Simulation summary

| Formula | Space group | Theory | Total magnetic moment per atom [μ_B/atom] |
|---|---|---|---|
| BaSrAm2O6 | P21/m | DFT-r2SCAN | 0.0 |
| Ti2Co3 | I4/mmm | DFT-r2SCAN | 0.6 |
| EuPd2Sn2 | #129 | DFT-r2SCAN | 0.0 |
| KAcCuO3 | #12 | DFT-r2SCAN | 0.0 |